First-principles data

* O_i near the a-HfO2/a-InGaZnO4 interface, a-HfO2 side, 3.9 Å from interface 1, nearest neighbors 3 Hf and 1 O (q = +2), 3 Hf (q = -2): TASK (remark: one site in one model; not converged with the cell's size; the same calculation in HSE06 missed its lab check) effective Hubbard correlation energy U of the defect at charge +1 0.97 eV, effective Hubbard correlation energy U of the defect at charge 0 1.05 eV
* amorphous-phase InGaZnO4, O atom (bonded to 2 In and 2 Zn; 3.95 Å from the defect) at interstitial H (charge -1; as a hydroxyl; nearest metals Zn at 2.1 Å, Ga at 2.4 Å, In at 2.5 Å, Zn at 2.6 Å and Zn at 2.7 Å): DFT-r2SCAN (remark: not checked against measurements; a learned potential made the glass; metals trap two of the electrons, and in HSE06 such forms are almost never as stable as charge +1; includes a lasting rearrangement of the glass; without the cell's charged background, about 0.2 eV higher per unit of positive charge; with the core hole its sign may differ) initial-state chemical shift of the O 1s binding energy from its mean in the defect-free film 0.92 eV, initial-state ΔBE(O 1s) vs. the same atom without the defect 0.33 eV
* hexagonal gallium(III) nitride, Si–vacancy defect pair (Si(Ga)–V(Ga)), charge 0, spin 1, about C1 symmetry, nucleus: Si with 4 N at 1.70 to 1.80 Å, part of the defect, 5.15 Å from the atom with the most spin: PBEsol on HSE06 geometries (remark: the ground state is unsure) net spin within the atom's Voronoi cell 0.001 electrons
* aluminum nitride (P6_3mc), wurtzite phase, (10-10) biaxial tension, equal in-plane strains, zero stress normal to the plane: DFT-PBEsol average biaxial true stress at 0.8% equibiaxial strain 3.13 GPa, average biaxial true stress at 2% equibiaxial strain 7.64 GPa, average biaxial true stress at 4% equibiaxial strain 14.6 GPa, average biaxial true stress at 6% equibiaxial strain 20.8 GPa, average biaxial true stress at 8% equibiaxial strain 26.2 GPa, average biaxial true stress at 10% equibiaxial strain 30.6 GPa
* InGaZnO4 (R3m) with Zr on 25% of the In sites (3.1×10²¹ cm⁻³), crystal with Ga and Zn in separate layers, periodic array of neutral dopants, at the undoped r2SCAN lattice, no spin-orbit coupling: TASK on r2SCAN geometries (remark: not checked against measurements) Fermi level position above the conduction band edge of the undoped host in the rigid-band approximation (RBA) at the same electron count 1.899 eV, density of states at EF with the host bands unperturbed and EF shifted to give the same electron concentration 3.3e+21 per eV per cm³
* monoclinic (P21/c) Hf0.5Zr0.5O2 with Al on 18.8% of the cation sites and compensating vacancies on 4.69% of the O sites, stress-free, one quasi-random Hf13Zr13Al6O61 cell: r2SCAN+rVV10 mean strain-clamped static permittivity, electronic plus ionic 18.5, smallest principal static relative permittivity, strain-clamped 15.8, middle eigenvalue of the static dielectric tensor at fixed strain 19.3, maximum principal static dielectric constant, strain-clamped 20.4
* C2/m β-Ga2O3 as a free-standing (100) film of 4 cation layers, hkl relative to a 12.2 Å × 3.0 Å × 5.8 Å cell, unpassivated: r2SCAN+rVV10 (remark: not checked against measurements) average bond length in cation layer 1 from the surface (averaged over both surfaces) 1.919 Å, average bond length in cation layer 2 from the surface (averaged over both surfaces) 1.930 Å
* reaction IrCp(CO)2* → Ir(CO)2* + (Cp)* on Ir(211): harmonic transition-state theory on RPBE//rev-vdW-DF2 (remark: the barrier may be too low, as DFT didn't follow the whole path; it probably has a faster way to split; an earlier saddle may be higher) log10 of the reverse reaction rate per site in s⁻¹ at unit coverages and 300 °C 3.5, log10 γ at 300 °C, γ = reaction probability per gas-surface collision 0.0
* GaAs (F-43m) with Ge on 1.56% of the As sites (3.4×10²⁰ cm⁻³), periodic array of neutral dopants, at the undoped r2SCAN lattice, no spin-orbit coupling: LAK on r2SCAN geometries (remark: the same calculation in HSE06 missed its lab check) calculated band gap change of the undoped host at the same hole concentration in a jellium background 0.000 eV, optical gap widening in a charged cell of the undoped host with as many holes and a uniform negative background 0.281 eV, conductivity effective mass of the undoped host with an equal hole concentration in jellium 0.411 m_0, unscreened plasma energy Ep of the host crystal with the same hole density compensated by jellium instead of dopant ions 1.07 eV
* NO adsorbed on Ni(111), lateral cell area: 0.85 nm²: r2SCAN+rVV10//rev-vdW-DF2 (remark: not checked against measurements) average adsorption energy per adsorbate at a coverage of 1.2 nm⁻² (negative if bound) -2.56 eV, average adsorption energy per adsorbate at a coverage of 4.7 nm⁻² (negative if bound) -2.58 eV, average adsorption energy per adsorbate at a coverage of 7.1 nm⁻² (negative if bound) -2.58 eV, average adsorption energy per adsorbate at a coverage of 9.4 nm⁻² (negative if bound) -2.56 eV, average adsorption energy per adsorbate at a coverage of 11.8 nm⁻² (negative if bound) -2.38 eV, average adsorption energy per adsorbate at a coverage of 13.0 nm⁻² (negative if bound) -2.25 eV
* vitreous La2Si2O7, reaction Si-O + H2O → Si-OH + H-O of one molecule with one Si-O bond, one typical bond, r(Si–O) = 1.64 Å, CN(attacked Si) = 4 O, CN(leaving O) = 1 Si + 2 La, θ at O = 95°, 118° relative to the bond: PBE0-D3(BJ) on r2SCAN+rVV10 geometries (remark: barely checked against measurements; a learned potential made the glass; other bonds change too; probably about 0.2 eV too low, to judge by coupled cluster on molecules; the search is unsure in glasses with a metal; the highest of 3 saddles; a higher saddle may lie on the way) relative TS energy ΔETS (w.r.t. the gas-phase reactant and guest-free glass) 1.32 eV
* clean (110) facet of W, reaction MoO2Cl2 → MoCl* + O* + O* + Cl* (in which further bonds part too), 1.13 nm² slab cell, gas phase at 10 Pa: transition-state theory on optB88-vdW//r2SCAN+rVV10 (remark: r2SCAN+rVV10 missed its lab check on sticking probabilities; a higher saddle may lie on the way; a lower path may exist; other bonds change too; the adsorbed molecule has a nearly broken bond; with estimated vibrations) log10 of the site-normalised net rate (s⁻¹) at 150 °C, parallel reactions not considered 4.3, log10 of the site-normalised net rate (s⁻¹) at 250 °C, parallel reactions not considered 4.2, log10 of the site-normalised net rate (s⁻¹) at 350 °C, parallel reactions not considered 4.2, log10 of the site-normalised net rate (s⁻¹) at 450 °C, parallel reactions not considered 4.1
* initially unpassivated copper (110) surface with chlorine adsorbed to an areal density of 8.4 atoms/nm², removal of one surface atom as CuCl(g), A = 0.72 nm² per surface cell: r2SCAN+rVV10 (remark: not checked against measurements; an upper bound) minimum removal energy over the sites sampled, any ligands coming from the surface 3.65 eV
* H3O⁺-assisted cleavage of the Ta–N bond in TaO(OH)2-NHTaO(OH)2 (a model cluster for the oxidized tantalum nitride surface) by HF in water, 3 additional explicit water molecules, 1 M preassociated etchant, incoming ligand binds to the metal first: r2SCAN-D4/SMD//B3LYP-D4 (remark: this method missed its lab check; includes the metal's uptake of water; the metal may hold too few waters; forms with a further bridge, which can be much lower, were left out) free energy of the pre-reaction complex with respect to the isolated reactants at 25 °C -115.5 kJ mol⁻¹, Gibbs free energy difference ΔG at 25 °C of transition state 1 (Ta-F formation accompanied by H transfer) with respect to the sum of the isolated reactants -100.6 kJ mol⁻¹, ΔG of the intermediate vs. separated reactants (bond intact, new ligand other than H2O on the metal, 25 °C) -162.8 kJ mol⁻¹, Gibbs energy at 25 °C of the second transition state, where the tantalum–nitrogen bond breaks, referenced to infinitely separated reactants -111.5 kJ mol⁻¹, free energy of the product complex with respect to the isolated reactants at 25 °C -219.8 kJ mol⁻¹
* Ni2Al3 (P-3m1), C migration by the interstitial mechanism: PBEsol on rescaled r2SCAN geometries (remark: not checked against measurements) diffusion barrier in the (001) plane without zero-point correction 0.42 eV, Em in the (001) plane (incl. r2SCAN ZPE) 0.39 eV
* amorphous SiO2 with 4.1 OH per nm², N atom (in a molecule with no bond to the surface; bonded to H, C and Si) of intact adsorbed SiH2(NHtBu)2, coverage 0.69 per nm²: HSE06 ΔSCF on r2SCAN+rVV10 geometries (remark: its lab check passed, but had no case like this; one small patch, and a learned potential made the glass; the surface is metastable, as it has a lower form) N 1s core-electron binding energy (CEBE) from the adsorbate-free substrate's vacuum level on a scale anchored to one measured line 403.42 eV
* adsorbed SiH2I on Si-terminated NbSi2(10-12): rev-vdW-DF2 (remark: a bond is so stretched that an adsorbate may be little more than its pieces) sum of net atomic Bader charges over the adsorbate -0.58 e, ΔΦ upon adsorption (1 adsorbate per 1.53 nm²) -0.14 eV, largest harmonic frequency of the adsorbed species 2123 1/cm
* YHg3 (P63/mmc), r2SCAN structure: DFT-PBEsol average Fermi velocity 7.12 ×10⁵ m/s
* aqueous half-reaction [SnCl(OH)3(H2O)2] + 2 H⁺ + 2 e⁻ ⇌ [SnCl(OH)(H2O)2] + 2 H2O: DLPNO-CCSD(T)/CBS//B3LYP-D4 plus ωB97M-V/SMD solvation with no outer waters (remark: the same calculation in ωB97M-V/SMD missed its lab check; the method's mean absolute error on like measurements is 0.29 V) standard redox potential (vs. SHE) 0.29 V
* ethylbenzene adlayer on Ru(0001), 1.59 nm² cell, PhEt: ethylbenzene: r2SCAN+rVV10//rev-vdW-DF2 (remark: not checked against measurements; a forced packing, past saturation) average adsorption energy per adsorbate at a coverage of 3.1 nm⁻² (negative if bound) -1.22 eV
* Si(OH)3-OSiH3 + NH4⁺/F⁻ (aqueous Si–O cleavage, SiO2 cluster model), extra explicit H2O: 3, etchant: 1 mol/L, preassociated, mechanism: associative: ωB97M-V/C-PCM//B3LYP-D4 (remark: this method missed its lab check) free energy of the pre-reaction complex with respect to the isolated reactants at 25 °C 6.8 kJ mol⁻¹, G(TS1) − G(separated reactants) for Si–F formation at 25 °C 37.8 kJ mol⁻¹, free energy ΔG of the reaction intermediate referenced to infinitely separated reactants (adduct, 25 °C) 16.0 kJ mol⁻¹, Gibbs energy at 25 °C of the second transition state, where the silicon–oxygen bond breaks, referenced to infinitely separated reactants 59.1 kJ mol⁻¹, free energy of the product complex with respect to the isolated reactants at 25 °C 26.4 kJ mol⁻¹
* ditantalum silicide (I4/mcm), Ta self-interstitial (Ta(i)), one host Si atom pushed out of its lattice position: PBEsol + defect scattering theory (remark: not checked against measurements; less reliable, as a host atom has left its site; spin-orbit coupling would change it) direction-averaged residual resistivity per atomic percent in the dilute limit 84.0 μΩ cm per at.%
* gaseous nHexNH2, name: hexylamine: ωB97M-V without VV10//ωB97X-D3(BJ) permanent dipole moment 1.25 D, mean static electronic polarisability 13.2 Å³
* self-trapped-hole peroxide state (q = +2) in a-In-Ga-Zn-O with In:Ga:Zn = 3:2:1, on atoms no more than a few Å from an O site at the VB top that originally had 2.01 Å, 2.04 Å and 2.11 Å bonds to In: HISS (remark: a learned potential made the glass; not checked against measurements, and a related check on crystals missed; one site in one model) E_CBM - E(0/2+) 1.85 eV, E(0/2+) - E_VBM 1.50 eV
* amorphous Ta2O5 with 4.7 OH per nm², inhibitor layer of aniline (bound by aniline + OH* → C6H6N* + H2O), 1.27 nm² cell: optB88-vdW//r2SCAN+rVV10 (remark: r2SCAN+rVV10 missed its lab check on layers' densities and losses; one patch of a glass that a learned potential made; the full layer is unfavourable at 200 °C and 100 Pa; the slab has a lower form) incremental reaction energy per molecule from 3.1 to 3.9 molecules per nm² 0.18 eV
* gaseous TeCl(NHMe), name: chloro(methylamido)tellurium: r2SCAN-D4//ωB97X-D3(BJ) (remark: not checked against measurements) vertical IE 8.23 eV, adiabatic ionisation potential (AIP) 7.93 eV, EA_vert 0.24 eV, EA (adiabatic) 1.58 eV, vertical detachment energy of the anion 2.75 eV
* Nb–O bond cleavage in NbO(OH)2-ONbO(OH)2 (a cluster model of Nb2O5) by HF2⁻ in aqueous solution, 3 extra explicit H2O, [etchant] = 1 M, incoming ligand coordinates to the metal first: LC-ωPBE-D3(BJ)/SMD//B3LYP-D4 (remark: this method missed its lab check; the change with temperature is unreliable; the metal has fewer neighbors than in many solids, so may react far more easily than its film; the metal may hold too few waters; ωB97M-V's barriers on metals are below measured ones; forms with a further bridge, which can be much lower, were left out) log₁₀(k_TST/s⁻¹) per bond (80 °C, [etchant] = 1 M) 6.4
* CO on the (321) surface of molybdenum precovered with 10.8 nitrogen atoms per nm², lateral cell area: 1.11 nm²: rev-vdW-DF2 (remark: the surface itself rearranges; the layer rearranges into a lower form than its reference; the search may have missed a lower arrangement of the layer) sum of net atomic Bader charges over the adsorbate -0.40 e, work-function difference between the surface with and without the adsorbate 0.23 eV, largest harmonic frequency of the adsorbed species 1886 1/cm
* trimethyl(pyrrolidino)silane adsorbed on β-Si3N4(0001) with 6.0 F and 6.0 NH per nm², molecular adsorbate, areal density 0.67 nm⁻²: HSE06-D3//r2SCAN+rVV10 (remark: not checked against measurements) electronic adsorption energy ΔE_ads, exothermic negative -0.63 eV
* CF2* → CF* + F* on Rh(111): r2SCAN+rVV10//rev-vdW-DF2 (remark: not checked against measurements; the slab's lower magnetic state isn't used) ΔE_rxn (species adsorbed separately) -0.83 eV
* two-atom system of uncharged Be and Sc in free space, unrestricted formalism, lowest electronic state obtained: scalar-relativistic r2SCAN expectation value of S² at a separation of 2.2 Å 3.79
* a 6-atom Rh cluster on bare RuO2(110), lowest form found, unreacted with the surface: r2SCAN+rVV10 (remark: this method missed its lab check; the slab's magnetism may be an artefact) cluster binding energy per atom vs. separated adatoms on the surface (positive = bound) 1.12 eV, ΔE for detaching one adatom to infinite separation on the surface 0.89 eV, energy per atom relative to the bulk metal 1.42 eV, per-atom atomization energy of the supported cluster, to free atoms and the bare surface 4.37 eV, splitting energy into 4-atom + 2-atom adsorbed clusters 1.63 eV, splitting energy into 3-atom + 3-atom adsorbed clusters 1.65 eV